Simulation summary

A (01-12)-oriented surface of Hf5N8Sc3 [R-3m] was studied in the study of adsorption in HSE06+D4 (starting from r²SCAN's structures) (remark: on one of two sides that nearly tie), where its adsorption energy of hydrogen from HSE06 with the D4 dispersion correction equals -0.63 eV, its adsorption energy of sulfur from HSE06 with the D4 dispersion correction equals -1.87 eV and its HSE06-D4 adsorption energy of H relative to that of S equals 1.24 eV.

Within r²SCAN, C3NTi8 [P6_3mc] is found to have an E_form of -0.9 eV per atom.

Within r²SCAN, Cu6Ni5 [C2/m] (remark: the magnetic order is undecided) is found to have a maximum local magnetic moment of 0.48 Bohr magnetons, a μ0M of 0.18 T, a magnitude of the spin polarisation of the Fermi-level density of states of 58 % and a min(E_non-FM) − EFM of 1 meV per magnetic atom.

Within HSE06, GaSiTe [R-3m] is found to have a calculated min. direct gap of 1.62 eV and a calculated Eg (with SOC) of 1.08 eV.

Mg2S4SeZn3 [I-4m2] was studied in r²SCAN+rVV10, where its shear modulus G equals 26 GPa and its Young's modulus of elasticity equals 70 GPa.

Rh3Cu2Sb [P-3m1] was studied in r²SCAN (remark: +1.19 eV on another face), where its r2SCAN-calculated ΔΔE_ads(H − S) equals 1.47 eV.

CuNaTe [P4/nmm] was studied in HSE06, where its calculated energy gap equals 1.8 eV.

A (331)-oriented surface of AgPt7 [Fm-3m] was studied in r²SCAN, where its surface formation energy equals 1.8 J m-2.

Within r²SCAN, CdNbPd6 [P4/mmm] is found to have a shear modulus G of 73 GPa and a Young's modulus of elasticity of 193 GPa.

Si24SrTa11 [C2] was studied in r²SCAN, where its compression modulus equals 175 GPa.

A (001)-oriented surface of Rh5Sc6 [I4/mmm] (slab: large) was studied in r²SCAN, where its r2SCAN Ead(OH) equals -2.42 eV.

CaHfO3 [R3c] was studied in r²SCAN, where its STH binding energy equals 0.63 eV, its ε_STH − ε_VBM equals 1.78 eV and its energy level above the VBM of a hole self-trapped on O equals 1.78 eV.

A (11-1)-oriented surface of AgGeP3Si [Cc] was studied in r²SCAN, where its surface formation energy equals 0.7 J m-2.

Within r²SCAN+D4, AlZn [R-3m] is found to have a ρ of 5.10 g/cm3, a decomposition energy ΔEd (compound minus competing phases) of 24 meV per atom and a density of states at the Fermi level of 0.28 per eV per atom.

Within r²SCAN, Fe3Pt2 [I4/mmm] is found to have a calculated energy gap of 0.0 eV.

apatite-type As3Ba5FO12 was studied in HSE06, where its calculated energy gap equals 6.2 eV.